Simulation summary

Crystal	Space group	Case	Functional	Mean transverse normal strain [%]
Ta3Cr2Mo4	P-3m1	under uniaxial strain of +1.5% in the [1-100] direction	r2SCAN	-0.516
antimony trioxide	Pccn	under uniaxial strain of -2.25% in the [001] direction	PBEsol	0.440
Al3Cu4	I4/mmm	under uniaxial strain of +1% in the [001] direction	r2SCAN	-0.400
BaSn2Te3	P-3m1	under uniaxial strain of +1.2% in the [0001] direction	HSE06	-0.433
SrTlO6I	P312	under uniaxial strain of -3% in the [1-100] direction	HSE06	1.190
γ-InSe	R3m	-1% uniaxial strain along [1-100]	HSE06+D3	0.216
rutile vanadium dioxide	P42/mnm	under uniaxial strain of +2.4% in the [110] direction	r2SCAN	-0.300
In5AlP2As4	P4mm	under uniaxial strain of -2% in the [110] direction	PBEsol	0.456
ordered Hf0.6Ti0.4Se1.8Te0.2	P3m1	under uniaxial strain of -4.5% in the [11-20] direction	r²SCAN+D3(BJ)	0.854
YCoIn5	P4/mmm	under uniaxial strain of +1.6% in the [001] direction	r2SCAN	-0.416
Cd5Zn2S6Se	R3m	-1% uniaxial strain along [0001]	r2SCAN	0.311
Sr2ScTaO6	P4/mmm	under uniaxial strain of +1% in the [001] direction	r2SCAN	-0.172
Sr2SnO4	P42/ncm	+1% uniaxial strain along [001]	HSE06	-0.346
AlB2-type molybdenum diboride	-	under uniaxial strain of +0.5% in the [1-100] direction	r2SCAN	-0.144
B4 magnesium selenide	-	under uniaxial strain of -2.25% in the [11-20] direction	HSE06	0.746
ScBi3Sb2Te9	P3m1	under uniaxial strain of +1% in the [11-20] direction	HSE06+D3	-0.305